First-principles data

r²SCAN gives a carbon-for-sulfur substitution adjacent to a phosphorus-for-sulfur substitution in 2H-MoS2 (2H polytype, at the measured lattice, charge -1, C3v symmetry, atom: the defect's C, with 3 Mo and 1 P as neighbours) a largest wavenumber from the one-atom partial Hessian (rest of the lattice frozen) of 683 cm⁻¹, an Einstein wavenumber along the intermediate principal axis (all other atoms fixed) of 678 cm⁻¹ and a lowest principal Einstein frequency of the atom with the rest of the lattice held fixed of 490 cm⁻¹.

r²SCAN gives a phosphorus-on-gallium antisite in zincblende GaP (charge 0, C3v symmetry, atom: the defect's P, with 3 P as neighbours) a largest wavenumber from the one-atom partial Hessian (rest of the lattice frozen) of 353 cm⁻¹, an Einstein wavenumber along the intermediate principal axis (all other atoms fixed) of 353 cm⁻¹ and a lowest principal Einstein frequency of the atom with the rest of the lattice held fixed of 212 cm⁻¹.

PBEsol at r²SCAN's lattice predicts that a substitutional sulfur dopant adjacent to a substitutional sulfur dopant in C in Fd-3m, cubic (charge +2, C3v symmetry, atom: the defect's S with the shorter distance to its nearest C, with 3 C and 1 S as neighbours) has a largest wavenumber from the one-atom partial Hessian (rest of the lattice frozen) of 725 cm⁻¹.

r²SCAN predicts that Be on Ga's site next to F on N's site in wurtzite GaN in P63mc (charge -1, C1 but nearly Cs symmetry, atom: the defect's F, with 1 Be and 2 Ga as neighbours) has a largest wavenumber from the one-atom partial Hessian (rest of the lattice frozen) of 410 cm⁻¹, an Einstein wavenumber along the intermediate principal axis (all other atoms fixed) of 319 cm⁻¹ and a lowest principal Einstein frequency of the atom with the rest of the lattice held fixed of 163 cm⁻¹.

r²SCAN gives a silicon-for-lanthanum substitution adjacent to an oxygen vacancy in hexagonal La2O3 in P-3m1, trigonal (charge +2, at a 6-fold site of O, C1 but nearly Cs symmetry, atom: the defect's Si, with 4 O as neighbours) a largest wavenumber from the one-atom partial Hessian (rest of the lattice frozen) of 642 cm⁻¹, an Einstein wavenumber along the intermediate principal axis (all other atoms fixed) of 637 cm⁻¹ and a lowest principal Einstein frequency of the atom with the rest of the lattice held fixed of 573 cm⁻¹.

r²SCAN predicts that a beryllium-for-gallium substitution adjacent to an oxygen-for-arsenic substitution in zincblende GaAs in F-43m, cubic (charge 0, C3v symmetry, atom: the defect's O, with 3 Ga as neighbours) has a largest wavenumber from the one-atom partial Hessian (rest of the lattice frozen) of 390 cm⁻¹, an Einstein wavenumber along the intermediate principal axis (all other atoms fixed) of 389 cm⁻¹ and a lowest principal Einstein frequency of the atom with the rest of the lattice held fixed of 255 cm⁻¹.

HSE06 at r²SCAN's lattice predicts that an aluminum-for-scandium substitution in cubic Sc2O3 (charge -1, C1 but nearly S6 symmetry, atom: the defect's Al, with 6 O as neighbours) has a largest wavenumber from the one-atom partial Hessian (rest of the lattice frozen) of 412 cm⁻¹.

PBEsol at r²SCAN's lattice predicts that S on Si's site next to Te on Si's site in diamond cubic Si in Fd-3m (charge +1, nearly C3v symmetry, atom: the defect's S, with 3 Si as neighbours) has a highest local vibrational mode (LVM) frequency with only this atom allowed to move (64-site supercell, single-k-point sampling) of 290 cm⁻¹.

r²SCAN predicts that an oxygen-for-carbon substitution adjacent to a phosphorus-for-silicon substitution in zincblende SiC (3C polytype, charge +1, C3v symmetry, atom: the defect's P, with 3 C as neighbours) has a largest wavenumber from the one-atom partial Hessian (rest of the lattice frozen) of 449 cm⁻¹, an Einstein wavenumber along the intermediate principal axis (all other atoms fixed) of 443 cm⁻¹ and a lowest principal Einstein frequency of the atom with the rest of the lattice held fixed of 366 cm⁻¹.

r²SCAN predicts that a silver-for-zinc substitution adjacent to an aluminum-for-zinc substitution in B4 ZnO (charge +1, C1 symmetry, atom: the defect's Al, with 4 O as neighbours) has a largest wavenumber from the one-atom partial Hessian (rest of the lattice frozen) of 531 cm⁻¹, an Einstein wavenumber along the intermediate principal axis (all other atoms fixed) of 499 cm⁻¹ and a lowest principal Einstein frequency of the atom with the rest of the lattice held fixed of 487 cm⁻¹.

RPBE at r²SCAN's lattice gives Si on Al's site next to Si on Al's site in θ-Al2O3 in C2/m (charge 0, Cs symmetry, atom: the other of the defect's two Si, with 4 O and 1 Si as neighbours) a largest wavenumber from the one-atom partial Hessian (rest of the lattice frozen) of 549 cm⁻¹.

r²SCAN gives a carbon-for-oxygen substitution adjacent to a gallium-for-zirconium substitution in monoclinic ZrO2 in P2_1/c, monoclinic (charge +2, at a 3-fold site of O, C1 symmetry, atom: the defect's C, with 2 O, 1 Ga and 1 Zr as neighbours) a largest wavenumber from the one-atom partial Hessian (rest of the lattice frozen) of 1032 cm⁻¹, an Einstein wavenumber along the intermediate principal axis (all other atoms fixed) of 965 cm⁻¹ and a lowest principal Einstein frequency of the atom with the rest of the lattice held fixed of 435 cm⁻¹.